formula & symmetry & system & method & mean-field Néel temperature T_N from energy mapping [K] & paramagnetic Curie temperature θ_p by total-energy mapping of magnetic orders [K] & magnon bandwidth from energy mapping [meV] & magnon velocity from energy mapping [km/s] \\
\hline
double perovskite Ba2NiMoO6 & - & transition: Néel & r2SCAN+U fit to orders & 51 & -60 & 14 & 10.1 \\
SrV2O5 & Pmmn & transition: Néel & r2SCAN+U fit to orders & 106 & -26 & 77 & 18.8 \\
Mg2AlCr3S8 & R-3m & transition: Néel & r2SCAN fit to orders & 169 & 132 & 48 & 2.9 \\